First-principles data

r²SCAN predicts that Ba2CBi [Cc] has a mass per unit volume of 5.85 g/cm3, an energy above the lowest-energy combination of other phases of 50 meV atom⁻¹ and a cohesive energy of the solid of 4.25 eV/atom.
r²SCAN predicts that Ga8Sn3O16 [P-3m1] has a mass per unit volume of 5.31 g/cm3, an energy above the lowest-energy combination of other phases of 68 meV atom⁻¹ and a cohesive energy of the solid of 4.78 eV/atom.
r²SCAN gives Ca3GeSi2O9 [P-1] a mass per unit volume of 3.19 g/cm3, an energy above the lowest-energy combination of other phases of 10 meV atom⁻¹ and a cohesive energy of the solid of 6.02 eV/atom.
r²SCAN+rVV10 predicts that Cu2InTe2 [I4/mmm] has a mass per unit volume of 7.07 g/cm3, an energy above the lowest-energy combination of other phases of 151 meV atom⁻¹, a cohesive energy of the solid of 3.30 eV/atom and a N(E_F) of 0.36 per eV per atom.